With r²SCAN, we obtain for a Zn atom (bonded to 4 O; 2.42 Å from the defect) (the lower in shift of 2 such) at interstitial H (charge +1; as a hydroxyl; nearest metals In at 2.3 Å, Zn at 2.4 Å, Zn at 2.4 Å, Ga at 2.7 Å and In at 2.8 Å) in a-InGaZnO4 obtained at a quenching rate of 3 K ps⁻¹ (remark: not checked against measurements; a learned potential made the glass; includes a lasting rearrangement of the glass; without the cell's charged background, about 0.2 eV higher per unit of positive charge; with the core hole its sign may differ) a Zn 1s BE shift (initial state only) vs. mean Zn BE of the defect-free film of -0.32 eV and an initial-state chemical shift of the Zn 1s XPS binding energy from the same atom's defect-free value of 0.27 eV.